Calculated properties

Task: estimate the r²SCAN result for a polar-face SiO2/4H-SiC structure with one Si atom near the interface replaced by C (SiO2/4H-SiC interface #2 (C-face, (000-1)), 5.2 Å on the amorphous SiO2 side, bonded to 4 O) (remark: one site in one model; shallow levels aren't counted).
Answer: stable charge state across the 4H-SiC band gap 0.00 e